First-principles data

Task: estimate the r²SCAN with semicore states result for an O atom (bonded to 2 In and 1 Ga at 1.84 to 2.12 Å) in amorphous InGaZnO4 of low density (5.53 g/cm³) (defect-free, quenched sample 5) (remark: such values missed their lab check; a learned potential made the glass).
Answer: nuclear quadrupole coupling constant C_Q of ¹⁷O 4.91 MHz